formula, symmetry, case, theory, remark, result
a-GaZnO (Ga:Zn = 1:1), -, "Ga atom (bonded to 4 O; 3.36 Å from the defect) at an O vacancy holding two H (charge +2; as one H on metal and a hydroxyl; the missing O was bonded to 2 Ga and 1 Zn; nearest metals Ga at 1.5 Å, Zn at 2.4 Å, Ga at 2.5 Å, Zn at 3.1 Å and Zn at 3.3 Å)", r2SCAN meta-GGA, "not checked against measurements; a learned potential made the glass; without the cell's charged background, about 0.2 eV higher per unit of positive charge; with the core hole its sign may differ", initial-state Ga 1s binding-energy shift (relative to its element's mean in the defect-free film) 0.00 eV; initial-state Ga 1s binding-energy shift (relative to the same atom without the defect) -0.12 eV
InAlP2 (P-4m2) containing 1.4×10²¹ Cd atoms/cm³ in place of 12.5% of the In atoms, -, "ordered alloy, periodically repeated neutral dopants, lattice constants fixed at the undoped r2SCAN values, no SOC", LAK on r2SCAN geometries, the same calculation in HSE06 missed its lab check, optical effective mass of the holes 0.782 m_e; unscreened plasma energy 1.55 eV
a-GaZnO (Ga:Zn = 1:2), -, "Ga atom (bonded to 4 O; 3.79 Å from the defect) at an O vacancy with one H 4.0 Å away (charge -1; as H on metal; the missing O was bonded to 1 Ga and 2 Zn; the metals nearest to the vacant site are Zn at 1.4 Å, Zn at 1.7 Å, Ga at 2.1 Å, Ga at 3.1 Å and Zn at 3.2 Å)", r2SCAN meta-GGA, "such values missed their lab check; a learned potential made the glass; metals trap two of the electrons, and in HSE06 such forms are almost never as stable as charge +1", quadrupole coupling C_Q of ⁷¹Ga -18.6 MHz; field-gradient asymmetry η 0.66
gas-phase ligand exchange NiCp(NO) + AlCl3 → NiCl(NO) + AlCpCl2, -, -, PW6B95-D3(BJ)//ωB97X-D3(BJ), not checked against measurements; spin-contaminated, reaction enthalpy at 298 K 84.6 kJ/mol
heavily Zn-doped 4H-SiC (P6_3mc) with 2.78% substitution on the C sublattice (1.3×10²¹ cm⁻³), -, "neutral dopants periodically arranged on hexagonal sites (4 Si neighbors, symmetry 3m), undoped lattice constants from r2SCAN, SOC omitted", HSE06 on r2SCAN geometries, "not checked against measurements; another form is close in energy, and other methods may prefer it", computed mean energy of the third-lowest minority-spin impurity band in the gap (above the valence band edge) 3.06 eV; computed bottom of the third-lowest minority-spin impurity band in the gap (above the valence band edge) 2.97 eV; computed top of the third-lowest minority-spin impurity band in the gap (above the valence band edge) 3.29 eV; filling of the third-lowest minority-spin impurity band in the gap 0.0 %; share on Zn of the third-lowest minority-spin impurity band in the gap 26 %; share on Zn's neighbors of the third-lowest minority-spin impurity band in the gap 31 %
AlN, -, "P_{Al}, μ_tot(q = +2) = 0 μB, μ_tot(q = +1) = 1 μB", HISS + one-dimensional multiphonon theory with HSE06 coupling, "one charge is never the lowest (negative U); from an extrapolated curve; near or past the s-wave limit, so it only shows fast capture; such values missed their lab check badly, and real capture can be far faster", direct multiphonon capture cross-section at 300 K (electron capture at charge +2) 1.3e-12 cm²
polar orthorhombic (Pca21) ZrO2 with Eu on 6.25% of the cation sites and compensating vacancies on 1.56% of the O sites, -, "no applied stress, one SQS realization with cell contents Zr30Eu2O63", r2SCAN meta-GGA, -, mean static permittivity (at fixed strain) 27.6; static permittivity along the long axis a (at fixed strain) 21.8; static permittivity along b (at fixed strain) 28.3; static permittivity along the polar axis c (at fixed strain) 32.8
dangling bond of Ge3≡Ge• type near the Ge(001)/HfO2 interface, -, "0.6 Å into the Ge from interface 1, the upper (001) face of Ge against HfO2, total charge 0, reaction: Ge• + HCl → Ge-Cl + H", r2SCAN meta-GGA, "one path at one site in one model; the released atom ends up bonded, not free; an end point may not be fully relaxed; the path dips below its start; not checked against measurements", reaction energy (final less initial state) 0.08 eV
near-interface V_O in a Hf0.5Zr0.5O2/SiO2/Si(001) heterostructure, -, "0.1 Å into the amorphous Hf0.5Zr0.5O2 from interface 2, the first interface of SiO2 with Hf0.5Zr0.5O2, at a site bonded to 1 Si + 2 Zr, Fermi level at the VBM of Si, against O2 molecules", HSE06 hybrid DFT, one site in one model; not converged with the cell's size; not checked against measurements, formation energy (charge 0) 5.49 eV; formation energy (charge -1) 6.78 eV
β-Ga2O3, -, "P_{O}, O site surrounded by 3 Ga atoms averaging 1.91 Å away, m_tot(q = +1) = 0 μB, m_tot(q = 0) = 1 μB, q = +1 not in its ground-state configuration", DD-r2SCAN, a lower electronic state was found; one charge is never the lowest (negative U); one vibration describes it poorly; the host also self-traps holes; such values missed their lab check, emission width at 0 K (hole capture at charge 0) 0.39 eV
Mo(100) with one top-layer Mo atom replaced by Rh, -, -, RPBE on rescaled rev-vdW-DF2 geometries, the same calculation in rev-vdW-DF2 missed its lab check on pure metals, "substitution energy (Rh taken from solid Rh, Mo returned to solid Mo) -1.16 eV; segregation energy (from the like site 4.6 Å deep, negative if this site is favored) -1.52 eV"
single Br atom inserted into amorphous Ti35Si22N43, -, results from individual cells averaged, r2SCAN on a learned potential's geometries, "a learned potential made the glass; too high, as those sites weren't relaxed in DFT", median energy of its other sites above the most stable 4.16 eV
monoclinic InGaZnO4, P2/m, "W_{In}, Ga and Zn ordered in rows, charge +1, spin 1, on the In site with 6 O at a mean 2.19 Å, about C2h symmetry, nucleus: Zn with 4 O at 1.96 to 2.04 Å, 3.55 Å from the atom with the most spin, mean of 4 alike", HSE06 hybrid DFT, sensitive to the k-mesh; the isotropic part lacks core polarization, isotropic ⁶⁷Zn hyperfine coupling a 2.86 MHz; axial ⁶⁷Zn hyperfine coupling b (A∥ = a + 2b) 0.17 MHz
the aqueous reaction H3PO4 + Hf(OH)3(OHfF2(OH)) → P(O)(OH)2(OHfF2(OH)) + Hf(OH)4, -, "undissociated molecules at 1 mol/L in pure water, no explicit solvent", ωB97M-V/C-PCM//B3LYP-D4, checked against only a few measurements, Gibbs energy of reaction at 25 °C -4.3 kJ/mol
"CoSi2(111) without adsorbates, its outer trilayer consisting of one Co plane between two Si planes", -, "surface Co atom (bonded to 7 Si, and to Cl of the adsorbate; 0.4 Å below the adsorbate-free surface's top heavy atom) beside intact adsorbed WOCl4, at a coverage of 0.91/nm²", RPBE ΔSCF on r2SCAN+rVV10 geometries, "its lab check passed, but had no case like this; partly dissociated, with a bond stretched by over 18%; at best metastable, as a reacted form is lower", core-level Co 2p3/2 binding-energy shift (relative to the substrate's own line) -0.28 eV
the reaction MoI4* + SiCl3* → MoI3* + SiCl3I* on Mo/Si-terminated tetragonal MoSi2(110), -, -, r2SCAN+rVV10//rev-vdW-DF2, this method puts whole depositions too far uphill, reaction energy (each species adsorbed separately) 1.00 eV
amorphous In-Zn oxide (In:Zn = 1:2), -, "O atom (bonded to 2 In and 1 Zn; 2.68 Å from the defect) at interstitial H (charge -1; as a hydroxyl; nearest metals Zn at 2.3 Å, In at 2.4 Å, Zn at 2.5 Å, Zn at 2.6 Å and In at 3.1 Å)", r2SCAN meta-GGA, "not checked against measurements; a learned potential made the glass; it may ionize in a larger cell; metals trap two of the electrons, and in HSE06 such forms are almost never as stable as charge +1; includes a lasting rearrangement of the glass; without the cell's charged background, about 0.2 eV higher per unit of positive charge; with the core hole its sign may differ", initial-state O 1s binding-energy shift (relative to its element's mean in the defect-free film) -0.14 eV; initial-state O 1s binding-energy shift (relative to the same atom without the defect) 0.34 eV
near-interface V_O–N defect in the o-HfO2(100)/a-SiO2 stack, -, within orthorhombic-phase HfO2 at a distance of 0.3 Å from interface 1, HSE06 hybrid DFT, one site in one model; a metastable level; the defect moves or rebonds away from this site; includes a wider rearrangement of the stack; this method missed its lab check, transition level above valence band of orthorhombic HfO2 (+5/+4) 2.31 eV; transition level above valence band of orthorhombic HfO2 (+4/+3) 2.20 eV; transition level above valence band of orthorhombic HfO2 (+3/+2) 2.18 eV
4H-SiC, -, "Be_{Si}-F_{i} associate, most stable geometry for each charge state", DD-r2SCAN, the pair may not be bound; not checked against measurements, "relaxation volume (charge -3, Fermi level at the valence band top) 9.4 Å³; relaxation volume (charge -3, Fermi level at the conduction band bottom) 8.0 Å³; slope of the formation energy with tensile biaxial strain in the (001) plane (charge -3, Fermi level at the valence band top) -159 meV/%; slope of the formation energy with tensile strain under uniaxial stress along [100] (charge -3, Fermi level at the valence band top, minimum over orientations) -79 meV/%; slope of the formation energy with tensile strain under uniaxial stress along [100] (charge -3, Fermi level at the valence band top, maximum over orientations) -55 meV/%"
β-Si3N4(0001) with 6.0 Cl and 6.0 NH per nm², -, "etch step (*N)2(*NH)SiCl + H2O(g) → (*N)2SiCl(OH)···*NH2 (H2O adding across the Si-N back bond (to *NH)), 1.50 nm² cell", r2SCAN+rVV10, this method missed its lab check on barriers, activation barrier (from the adsorbed state) 1.65 eV; transition-state energy (relative to the separated reactants) 1.48 eV
"process e⁻ + Co(CO)(NO)(N2) → Co(NO)(N2)⁻ + CO (DEA, gas phase)", -, -, CCSD(T)//ωB97X-D3(BJ), not checked against measurements; some of this molecule's thresholds have a large triples correction, thermochemical threshold energy at 0 K 0.34 eV
substitutional nitrogen on the carbon site in the vicinity of the polar-face 4H-SiC/SiO2 interface, -, "SiC side of interface 1 between Si-face 4H-SiC(0001) and SiO2, depth 3.9 Å, site with bonds to 4 Si", HSE06 hybrid DFT, one site in one model; one charge is only metastable; this method missed its lab check; includes rebonding, mass-weighted displacement ΔQ between the charge states (+1/-1) 3.9 amu^½ Å
layered hexagonal (held flat) AlN with B on 8.33% of the cation sites and La on 8.33% of the cation sites, -, "stress-free, one quasi-random Al40B4La4N48 cell", DFT-LDA, not checked against measurements, lattice constant a 3.350 Å; lattice constant c 4.231 Å
hydroxylated rutile SnO2(110) with 4.7 terminal OH and 4.7 bridging OH per nm², -, "reaction O-H* + ZnEt2 → O-ZnEt* + C2H6 (first ligand exchange), surface cell area 1.29 nm²", rev-vdW-DF2//r2SCAN+rVV10, not checked against measurements; sensitive to the slab's thickness, "reaction energy (from the separated reactants to the separated products) -1.27 eV; reaction energy (from the separated reactants to the separated products, at the best site found) -1.65 eV; reaction energy (from the separated reactants to the adsorbed products, before desorption) -1.50 eV; desorption energy of the gaseous product 0.23 eV"